DFT results

PBEsol+D3 gives Zn3STe2 (P3m1) a directional harmonic mean hole mass ⟨1/mh*⟩⁻¹ of 0.247 m₀.

mBJ predicts that ordered ZnS0.6Se0.4 (R3m) (uniaxially strained by -2.25% along [0001], zero transverse strain) has a directional harmonic mean hole mass ⟨1/mh*⟩⁻¹ of 0.568 m₀.

rVV10 predicts that C30H18 (C2/c) (under 2 GPa) has a directional harmonic mean hole mass ⟨1/mh*⟩⁻¹ of 1.259 m₀.

r2SCAN+rVV10 gives Ge2H12B2N2 (P21/c) (under 3 GPa) a directional harmonic mean hole mass ⟨1/mh*⟩⁻¹ of 1.340 m₀.

DFT-LDA predicts that SO3 (Ama2) (remark: doubtful) has a directional harmonic mean hole mass ⟨1/mh*⟩⁻¹ of 5.234 m₀.

mBJ gives AuSr2AsO6 (C2/m) ((010) plane strained biaxially by -0.75%) (remark: doubtful) a directional harmonic mean hole mass ⟨1/mh*⟩⁻¹ of 3.117 m₀.

r²SCAN predicts that Rb2AgRhCl6 (Fm-3m) has a directional harmonic mean hole mass ⟨1/mh*⟩⁻¹ of 2.685 m₀.

GGA-PBEsol predicts that ordered Sc0.25In0.5Ga0.25N (Cmmm) (remark: doubtful) has a directional harmonic mean hole mass ⟨1/mh*⟩⁻¹ of 0.458 m₀.